crystal & symmetry & case & theory & remark & result \\
\hline
bare Cu(111) & - & Si atom (bonded to 3 C and Cl) of intact adsorbed SiMe3Cl, coverage 1.14 per nm² & r2SCAN on r2SCAN+rVV10 geometries & - & Si Bader charge (ground state) 2.80 e \\
p(2×2) asymmetric-dimer reconstruction of clean Si(100) & - & surface Si atom (bonded to 3 Si, and to Ta of the adsorbate; 0.3 Å below the adsorbate-free surface's top heavy atom) beside reacted TaCl5 (split into Cl4Ta (on Si) and Cl (on Si)), areal coverage of 0.85 per square nanometer & r2SCAN on r2SCAN+rVV10 geometries & other products may be lower & Si Bader charge (ground state) -0.12 e; Bader charge of Si with the core hole (hole charge included) -1.24 e \\
(111)-oriented CoSi$_{2}$ with a bare surface ending in the atomic planes Si, Co, Si & - & Si atom (in SiH3; bonded to 3 H, and to Co and Si of the surface) of reacted SiH3Cl (split into SiH3 (on Co and Si) and Cl (on Co and Si)), areal coverage of 0.91 per square nanometer & r2SCAN on r2SCAN+rVV10 geometries & other products may be lower & Si Bader charge (ground state) 1.83 e; Bader charge of Si with the core hole (hole charge included) 0.80 e; change in adsorbate Bader electron population from the ground state to the core-hole state (overestimates electron transfer) 1.07 \\
dried amorphous SiO2, with strained, exposed Si and 1.4 free OH per nm² & - & surface Si atom (bonded to 3 O, and to O of the adsorbate; 1.0 Å below the adsorbate-free surface's top heavy atom) beside adsorbed atomic O, coverage 0.69 per nm² & r2SCAN on r2SCAN+rVV10 geometries & one small patch, and a learned potential made the glass; the surface is metastable, as it has a lower form; a bond of the surface opens & Si Bader charge (ground state) 3.20 e; Bader charge of Si with the core hole (hole charge included) 3.40 e \\
clean NiSi(010) (Pnma setting, b the shortest axis) & - & surface Si atom (bonded to 4 Ni and Si, and to O of the adsorbate; 0.1 Å above the adsorbate-free surface's top heavy atom) beside intact adsorbed CO2, areal coverage of 0.89 per square nanometer & r2SCAN on r2SCAN+rVV10 geometries & the thin slab distorts; the surface is metastable, as it has a lower form & Si Bader charge (ground state) 1.01 e; Bader charge of Si with the core hole (hole charge included) 0.35 e \\
4H-SiC & P63mc & Zn on Si's site, 4H polytype, charge -2, on the Si site with 4 C at 1.89 to 1.90 Å, atom: Si with 4 C at 1.82 to 1.91 Å, 3.1 Å from the defect & r2SCAN & - & net Bader charge on Si in the ground state 2.78 e; shift in the QTAIM atomic charge of Si from its value in the defect-free crystal 0.02 e \\
bare β-Si$_{3}$N$_{4}$ (0001) surface & - & Si atom (bonded to 3 C and Cl) of intact adsorbed SiMe3Cl, areal coverage of 0.67 per square nanometer & r2SCAN on r2SCAN+rVV10 geometries & the surface is metastable, as it has a lower form; at best metastable, as a reacted form is lower & Si Bader charge (ground state) 2.76 e; Bader charge of Si with the core hole (hole charge included) 1.74 e; change in adsorbate Bader electron population from the ground state to the core-hole state (overestimates electron transfer) 0.20 \\
bare NiAl(110) & - & Si atom (bonded to 2 Cl, and to 2 Ni of the surface) of intact adsorbed SiH2Cl2, coverage 1.08 per nm² & r2SCAN on r2SCAN+rVV10 geometries & partly dissociated, with a bond stretched by over 18% & Si Bader charge (ground state) 1.95 e; Bader charge of Si with the core hole (hole charge included) 0.89 e; change in adsorbate Bader electron population from the ground state to the core-hole state (overestimates electron transfer) 1.60 \\
Si$_{0.5}$Ge$_{0.5}$(100)-(2×1):H with one H per dimer atom & - & surface Si atom (bonded to 3 Ge, and to Si of the adsorbate; 0.1 Å above the adsorbate-free surface's top heavy atom) beside the adsorbed product of the step Si-H* + SiMe3(NMe2) → Si-SiMe3* + HNMe2, areal coverage of 0.82 per square nanometer & r2SCAN on r2SCAN+rVV10 geometries & one random arrangement of the alloy; the product may have lower forms & Si Bader charge (ground state) 0.04 e; Bader charge of Si with the core hole (hole charge included) -0.83 e \\
adsorbate-free Rh(111) & - & Si atom (in ClSi; bonded to Cl, and to 3 Rh of the surface) of reacted SiCl2 (split into ClSi (on Rh) and Cl (on Rh)), areal coverage of 1.01 per square nanometer & r2SCAN on r2SCAN+rVV10 geometries & other products may be lower & Si Bader charge (ground state) 1.65 e; Bader charge of Si with the core hole (hole charge included) 0.64 e; change in adsorbate Bader electron population from the ground state to the core-hole state (overestimates electron transfer) 1.79 \\